Simulation summary

crystal; space group; system; theory; remark; highest Γ-point phonon frequency [cm⁻¹]
orthorhombic intermetallic GdCoAl4; No. 63; -; PET-OMat-S (machine-learned potential); without LO-TO splitting; 404
trigonal intermetallic NbWRh6; No. 164; -; PET-OMat-S (machine-learned potential); without LO-TO splitting; 250
monoclinic Be2P3SbSn2; No. 5; -; PET-OMAD-S (machine-learned potential); without LO-TO splitting; 580
tetragonal O6PtSiSr2; No. 87; -; PBEsol; without LO-TO splitting; 770
SrPtS2O; Cmcm; -; PET-OMat-S (machine-learned potential); without LO-TO splitting; 531
COTe; R3m; +2% uniaxial strain along [11-20], other dimensions held; HSE06+D3; "doubtful: the differences between the cells may be largely numerical noise or rounding; without LO-TO splitting"; 2034
rhombohedral F2HTl; No. 166; -; N12; without LO-TO splitting; 1233
orthorhombic intermetallic FeCo2Rh; No. 25; -; PET-OMat-S (machine-learned potential); "not the ground state; without LO-TO splitting"; 237